crystal & space group & functional & average nearest-neighbor distance around Pt (CN = 7) [Å] \\
\hline
NiPtBi3 & P21/m, #11 & r²SCAN & 2.894 \\